Calculated properties

Q: What does DFT-r2SCAN give for MnMo2S4 (C2/m)?
A: The energy separation to the next valence band of the same spin is 0.01 eV.

Q: What does r2SCAN+U give for BiF6LiMn (P-31c, trigonal)?
A: The energy separation to the next valence band of the same spin is 0.11 eV.